Simulation summary

Calculations on Sb on Pb's site in Pb2ZrTiO6 [R3m] (on the 3a site with 9 O neighbours at a mean 2.77 Å) with HSE06 (remark: this charge state isn't settled) yield a shortest Sb–O bond length, q = -1 of 2.10 angstrom and a Sb displacement from the ideal lattice site, charge state -1 of 0.26 angstrom.